First-principles data

monoclinic ZrO2 in P21/c, Cl on O's site next to interstitial O, charge -2, spin 1/2, on the O site with 3 Zr at a mean 2.09 Å, about C1 symmetry, nucleus: Zr with 7 O at 2.06 to 2.28 Å, 3.15 Å from the atom with the most spin; DD-PBE0 on HSE06 geometries (remark: hardly checked against measurements for such a metal; the orbital term is left out, and may be large; the isotropic part lacks core polarization); axial ⁹¹Zr hyperfine coupling b (A∥ = a + 2b): -5.90 MHz